Within hybrid DFT (HSE06), a •N≡Si2Ga dangling bond with an added H, near the interface of Si3N4 on polar-face GaN (1.4 Å into amorphous Si3N4 from interface 1 (Ga face, (0001), of GaN)) (remark: one site in one model; a lower structure may be missing; not checked against measurements) is found to have a H binding energy, EF at the center of the GaN band gap, reference interstitial H 1.8 Å into amorphous Si3N4, positive when bound of -0.32 eV and a H binding energy, EF at the bottom of the GaN conduction band, reference interstitial H 1.8 Å into amorphous Si3N4, positive when bound of -0.32 eV.